Calculated properties

We ran HSE06+D3(BJ) on tetragonal Ta<sub>2</sub>Se (P4/nmm) and found that its electronic density of states near the Fermi level (within about 0.4 eV) is 0.389 states/eV per atom.
We ran DFT (LDA) on a Zn atom occupying a Ga lattice site in tetragonal ordered LaIn<sub>0.5</sub>Ga<sub>0.5</sub> (P4/mmm) (substituted fraction x = 1/8) and found that its electronic density of states near the Fermi level (within about 0.4 eV) is 0.721 states/eV per atom.
When an Ag atom occupying a Cu lattice site (site 3 of 5) in tetragonal Pt<sub>7</sub>Cu<sub>5</sub> (P4mm) (5% Ag doping) is calculated with DFT-PBEsol (remark: doubtful), the electronic density of states near the Fermi level (within about 0.4 eV) is 1.054 states/eV per atom.
When a S atom occupying a P lattice site in tetragonal ordered SrPd<sub>2</sub>P<sub>0.5</sub>Sb<sub>1.5</sub> (P-4m2) (substituted fraction x = 1/4) is calculated with v2-sregTM, the electronic density of states near the Fermi level (within about 0.4 eV) is 0.480 states/eV per atom.
When a neutral Mg-on-Ca antisite in orthorhombic CaMgCu (Pbcm) (24 atoms per supercell) is calculated with r2SCAN+D3(BJ)-ATM, the electronic density of states near the Fermi level (within about 0.4 eV) is 0.461 states/eV per atom.
When a neutral Ru vacancy in VRuCoGa (P4mm) (32-atom cell) is calculated with DFT-PBEsol, the electronic density of states near the Fermi level (within about 0.4 eV) is 0.935 states/eV per atom, the spin polarisation near the Fermi level is 7.26 %, the total spin magnetic moment of the cell is 2.302 Bohr magnetons and the largest on-site spin moment is 0.435 Bohr magnetons.
When the neutral Ti vacancy (site 2 of 5) in monoclinic Ti<sub>5</sub>V<sub>3</sub>C<sub>4</sub> (Cm) (36 atoms per supercell) is calculated with DFT-HSE06, the electronic density of states near the Fermi level (within about 0.4 eV) is 0.486 states/eV per atom.
We ran DFT-HSE06 on trigonal In<sub>4</sub>Sn<sub>4</sub>BiSb<sub>3</sub> (P3m1) and found that its electronic density of states near the Fermi level (within about 0.4 eV) is 0.334 states/eV per atom.
When Au2CuAg5 (I4/mmm) is calculated with DFT-r2SCAN, the electronic density of states near the Fermi level (within about 0.4 eV) is 0.263 states/eV per atom and the alloy formation enthalpy from the Pm-3m parent compounds AuCu<sub>3</sub> and AuAg<sub>3</sub> is 42.35 meV per atom.
When a Pt atom occupying a Co lattice site in tetragonal CaRuCoSi<sub>2</sub> (I-4m2) (substituted fraction x = 1/5) is calculated with DFT-r2SCAN, the electronic density of states near the Fermi level (within about 0.4 eV) is 0.438 states/eV per atom.
When a neutral Ru vacancy in RuNi2Cu (P-6m2) (36-atom cell) is calculated with DFT-HSE06, the electronic density of states near the Fermi level (within about 0.4 eV) is 0.645 states/eV per atom.
We ran DFT-HSE06 on the neutral Mg vacancy in tetragonal MgScIr<sub>4</sub>Ga<sub>2</sub> (P4/mmm) (32 atoms per supercell) and found that its electronic density of states near the Fermi level (within about 0.4 eV) is 0.227 states/eV per atom.